orthorhombic CdO3Sn (100) surface, 5.6 Å thin film
functional: MACE-MPA-0+D3(BJ) (machine-learned potential)
surface energy: 1.35 J/m2

ordered CuIn0.5Al0.5O2 [Imm2, #44], zinc incorporated on the indium sublattice, substituted fraction x = 1/4
functional: r2SCAN+rVV10
net spin moment of the cell: 1 μB
largest spin moment on one atom: 0.155 μB

HfIrSn, (110) film, about 9 Å thick, with Pt for the outermost Ir
functional: LDA
work function: 4.61 eV

Au2AgSn [P4/mmm], neutral Au vacancy, 32-atom cell, from the pure elements
functional: PBEsol
formation energy: 0.57 eV

ordered InP0.5Sb0.5 [I-42d, #122]
functional: r2SCAN+D3(BJ)
formation energy: -0.27 eV/atom

MoSi2-type PdTi2, rhodium incorporated on the titanium sublattice, substituted fraction x = 1/18
functional: WC
remark: doubtful: it includes the strain energy of another functional's geometry
substitution energy: 0.04 eV

Ga4Ir4Sr3 [I-42m, #121], silicon incorporated on the gallium sublattice, substituted fraction x = 1/12
functional: HSE06
substitution energy: -0.71 eV

Co4FePt, thin film exposing the (10-10) face, about 10 Å thick, with palladium in place of the outermost cobalt
functional: HSE06
net magnetic moment: 1.55 μB/atom

SbTe [P-3m1], Co substituting for Sb (site 1 of 3), 1 in 18
functional: LDA
remark: doubtful
net spin moment of the cell: 0.201 μB
largest spin moment on one atom: 0.121 μB

Heusler AlNbRu2, calcium incorporated on the niobium sublattice, substituted fraction x = 1/8
functional: WC
density of states within about 0.4 eV of the Fermi level: 0.500 states/eV per atom

OScTi (110) surface [P4/nmm, #129], 8.9 Å thin film
functional: HSE06
theoretical band gap: 0.00 eV

O8P2W [P-3m1, #164], 2D sheet, number of layers: 2
functional: rVV10
cleavage energy: 0.83 J/m2

AgHg2InS4 [Cm, #8], copper incorporated on the mercury sublattice (site 1 of 2), substituted fraction x = 1/8
functional: HSE06
theoretical widest gap near the Fermi level: 0.600 eV

In3GaP2Sb2 [P1], As substituting for Sb (site 2 of 2), 1 in 8
functional: HSE06
theoretical widest gap near the Fermi level: 0.234 eV
theoretical gap between filled and empty levels: 0.234 eV

Hg2SeTe2Zn (010) surface [Cm, #8], 6.6 Å thin film
functional: HSE06
ionization energy: 5.66 eV

MnPd6TiZn8 [I4/mmm, #139]
functional: BEEF-vdW
remark: doubtful
formation energy: -0.41 eV/atom

HfMo3Nb2 [P4/mmm, #123], manganese incorporated on the niobium sublattice, substituted fraction x = 1/8
functional: PBEsol
density of states within about 0.4 eV of the Fermi level: 0.901 states/eV per atom

Al3AuRh2Zr3 [P-62m, #189], neutral nitrogen in an interstitial position, calculated in a cell of 27 atoms
functional: rMS-RPBEl
remark: doubtful: the average over energy may be far from the value at the Fermi level itself, and can even change the other way
density of states within about 0.4 eV of the Fermi level: 0.407 states/eV per atom

O4TaY [Pmn21, #31]
functional: HSEsol
theoretical widest gap near the Fermi level: 4.725 eV
theoretical gap between filled and empty levels: 4.725 eV
lab value: O4TaY (phase not stated): optical gap 5.2 eV (luminescence excitation spectrum)

BiCuPd6 [P4/mmm, #123], lead incorporated on the bismuth sublattice, substituted fraction x = 1/4
functional: HISS
density of states within about 0.4 eV of the Fermi level: 0.546 states/eV per atom

ordered TaWSe2.5Te1.5 [P1, #1], neutral missing tungsten atom (next to 3 Se and 3 Te), 24-atom supercell, referenced to the pure elements
functional: rev-vdW-DF2
formation energy: 1.77 eV

Co2Ni3Pd2 [Imm2, #44]
functional: SevenNet-0 (machine-learned potential)
bulk modulus: 194 GPa

AlCuPdZn, thin film exposing the (110) face, about 11 Å thick, with indium in place of the outermost aluminum
functional: BEEF-vdW
density of states within about 0.2 eV of the Fermi level: 0.321 states/eV per atom

B2BaIrRh [I-4m2, #119], sulfur incorporated on the boron sublattice, substituted fraction x = 1/10
functional: r2SCAN+SOC
remark: doubtful: it includes the strain energy of another functional's geometry
substitution energy: -0.49 eV

Mg2Rh3W [P4/mmm, #123], lead incorporated on the magnesium sublattice, substituted fraction x = 1/8
functional: PET-MAD-S 1.6 (machine-learned potential)
substitution energy: 0.89 eV

BaO6PtTe (11-20) surface [P312, #149], 10.5 Å thin film
functional: PBEsol
remark: doubtful: the cells may differ in a second way, such as a distortion that only some of them made, so their differences needn't come from the stated change
surface energy: 1.31 J/m2

GeNbSc [P4/nmm, #129]
functional: PBEsol
lowest optical phonon at the zone centre (negative if imaginary): 123.3 cm⁻¹

Al5As7In2 [Cm, #8], silicon incorporated on the aluminum sublattice (site 2 of 5), substituted fraction x = 1/15
functional: PET-OMAD-S (machine-learned potential)
substitution energy: 0.91 eV

Cu2NiTi (010) surface [P21/m, #11], 5.6 Å thin film
functional: SevenNet-0 (machine-learned potential)
surface energy: 1.47 J/m2

PtTe [R-3m, #166], germanium incorporated on the tellurium sublattice, substituted fraction x = 1/14
functional: rMS-RPBEl
remark: doubtful: it includes the strain energy of another functional's geometry
substitution energy: 0.40 eV

L12 MnPt3 [Pm-3m], Pb substituting for Mn, 1 in 8
functional: r²SCAN
spin polarisation near the Fermi level: 13.25 %
net spin moment of the cell: 32.12 μB
largest spin moment on one atom: 4.192 μB

Nb3Ru4Cu [I4/mmm], (100) surface, 8.8 Å film
functional: r²SCAN
work function: 4.56 eV